Simulation summary

Crystal, Method, Largest normal-mode wavenumber at the simulation cell's Brillouin-zone center [cm^-1]
WZ indium arsenide, r²SCAN, 221.7